First-principles data

crystal	case	functional	remark	oxygen-17 quadrupolar coupling C_Q [MHz]
low-density a-InGaZnO4 (ρ = 5.24 g/cm³)	O atom (bonded to 1 In, 1 Ga and 1 Zn; 3.26 Å from the defect) at an O vacancy (charge 0; the missing O was bonded to 1 In, 1 Ga and 2 Zn; nearest metals Ga at 1.5 Å, In at 1.9 Å, Zn at 2.4 Å, Zn at 2.5 Å and Zn at 3.6 Å)	LAK on r2SCAN geometries	such values missed their lab check; a learned potential made the glass	4.14